Simulation summary

At the DFT-r2SCAN level, Na3NdY2S6 [C2/m] shows a hole effective mass at 2 degrees from the direction perpendicular to the ab plane of 1.4 m0 and a mh* perpendicular to that direction of 1.3 m0.
At the r²SCAN+rVV10 level, MgAl2Se4 [I-42m] shows a valence-band hole effective mass within the ab plane of 0.74 m0 and a hole effective mass along [001] of 7.9 m0.
According to r²SCAN+rVV10, Sm(OH)2Br [P21/m] has a hole effective mass along the a axis of 0.67 m0, a hole effective mass along b of 2.2 m0 and an effective mass of holes along c* of 9.9 m0.
According to r²SCAN+rVV10, dibromodichlorosilane (SiBr2Cl2) [C2/c] has a m*h (∥ [101]) of 2.8 m0 and a hole effective mass along b of 3.0 m0.
At the r²SCAN+rVV10 level, RbSc5Te8 [C2/m] shows a hole effective mass along b of 0.18 m0, a hole effective mass at 6° from the normal to the bc plane of 0.38 m0 and a hole effective mass at 6° from the c axis of 1.1 m0.
At the DFT-r2SCAN level, CsTlSiF6 [P312] shows a valence-band hole effective mass within the ab plane of 4.2 m0 and a hole effective mass along [001] of 21 m0.
At the r²SCAN+rVV10 level, NbSe2Br2 [C2/m] shows a hole effective mass at 33 degrees from the direction perpendicular to the ab plane of 0.93 m0, a hole effective mass along b of 4.1 m0 and an effective mass of holes at 33° to the a-axis of 5.5 m0.
According to DFT-r2SCAN, AgCuAlF6 [P-31c] has a valence-band hole effective mass within the ab plane of 9.1 m0 and a hole effective mass along [001] of 6.5 m0.
At the r²SCAN+rVV10 level, ordered RbNaTe0.5S0.5 [P4mm] shows a valence-band hole effective mass within the ab plane of 1.0 m0 and a hole effective mass along [001] of 28 m0.
At the DFT-r2SCAN level, Ga3AlN4 [Cm] shows a hole effective mass along b of 1.4 m0, a hole effective mass at 9 degrees from the direction perpendicular to the ab plane of 1.8 m0 and an effective mass of holes at 9° to the a-axis of 2.0 m0.
At the DFT-r2SCAN level, CsAuSiH6 [P1] shows a hole effective mass at 14 degrees from the direction perpendicular to the ab plane of 4.3 m0, a m*h (22° off [1−10]) of 8.0 m0 and a m*h (20° off [110]) of 24 m0.
According to r²SCAN+rVV10, AuAsS [Pca21] has a hole effective mass along the a axis of 0.34 m0, a hole effective mass along [001] of 0.53 m0 and a hole effective mass along b of 1.6 m0.